crystal	space group	system	method	result
InMgN2V4	#187	-	MS-B86bl	density of states within about 0.2 eV of the Fermi energy 0.727 states/eV per atom
stannite-type CdCu2SnTe4	-	uniaxial strain ∥ [001]: +0.8%	revPBE0	calculated lowest direct bandgap 1.364 eV; E_strain 0.212 meV per atom; tension-positive uniaxial stress 0.274 GPa